At the PET-OMat-S (machine-learned potential) level, K₄H₂ClBr (No. 10) shows a ΔHf of -1.08 eV atom⁻¹.
At the vdW-DF2 level, Sb2SSeTe (P21/m) shows a ΔHf of -0.24 eV atom⁻¹.
At the mBEEF level, BaMoO₄ (barium molybdate) (No. 11) shows a ΔHf of -2.82 eV atom⁻¹. As measured, BaMoO4 (I41/a) has a formation enthalpy of -368.5 kcal/mol (298 K).
According to PBEsol, Zr4GeC2P (P-6m2) has a ΔHf of -1.05 eV atom⁻¹.
At the PBEsol level, BaPb₅Sr₂Ta₄O₁₈ (No. 174) shows a ΔHf of -2.38 eV atom⁻¹.
According to SCAN, Au₃SbSe₄ (No. 215) has a ΔHf of 0.12 eV atom⁻¹.
At the r²SCAN level, CsYSe2 (R-3m) shows a ΔHf of -2.04 eV atom⁻¹.
According to r²SCAN, CsGaSe₂ (No. 15) has a ΔHf of -1.17 eV atom⁻¹.
At the HSE06 level, FrPbF₃ (No. 161) shows a ΔHf of -2.52 eV atom⁻¹.
At the r²SCAN level, Cs₄TlBr₅ (No. 79) shows a ΔHf of -1.90 eV atom⁻¹.
At the r²SCAN level, Al₃B₃As₄Sb₂ (No. 156) shows a ΔHf of 0.03 eV atom⁻¹.
At the r²SCAN level, SrScAlTeSe3 (Aem2) shows a ΔHf of -1.59 eV atom⁻¹.
According to LDA, Cd₃Zn₄Se₇ (No. 160) has a ΔHf of -0.59 eV atom⁻¹.
According to BLYP, HfPt2O6 (P-31m) has a ΔHf of -1.65 eV atom⁻¹.
At the PBEsol level, SrAs₂Se₂S₂ (No. 1) shows a ΔHf of -0.65 eV atom⁻¹.
At the HSE06 level, TaNiCu (No. 187) shows a ΔHf of -0.02 eV atom⁻¹.